Computed values

[hybrid DFT (HSE06)] N on O's site near the interface of Al2O3 on Al0.25Ga0.75N(0001), 2.9 Å into the amorphous Al2O3 from interface 2, the N face, (000-1), of Al0.25Ga0.75N against Al2O3, at a site bonded to 3 Al (remark: one site in one model; a metastable level; its depth differs with its charge; this method missed its lab check): ε(+1/0) − E_VBM, Al0.25Ga0.75N = 0.31 eV, E_C − E_t (+1/0, Al0.25Ga0.75N) = 3.40 eV, (+1/0) charge transition level above the VBM of amorphous Al2O3 = 1.11 eV, conduction band minimum of amorphous Al2O3 minus the (+1/0) charge transition level = 4.32 eV
[DFT (r2SCAN)] V_Ga near the interface of Si3N4 on polar Al0.25Ga0.75N surfaces, 0.7 Å into the Al0.25Ga0.75N from interface 1, the metal face, (0001), of Al0.25Ga0.75N against Si3N4, at a site bonded to 4 N (remark: one site in one model; a metastable level in HSE06; includes a wider rearrangement of the stack; the same calculation in HSE06 missed its lab check): ε(+1/0) − E_VBM, Al0.25Ga0.75N = 1.63 eV
[TASK] N dangling bond backed by two Al and one Ga, with the N replaced by S, near the SiO2/polar Al0.25Ga0.75N interfaces, 1.0 Å into the Al0.25Ga0.75N from interface 2, the N face, (000-1), of Al0.25Ga0.75N against SiO2 (remark: one site in one model; one charge is only metastable; the defect moves or rebonds away from this site; the same calculation in HSE06 missed its lab check): ε(+2/+1) − E_VBM, Al0.25Ga0.75N = -0.71 eV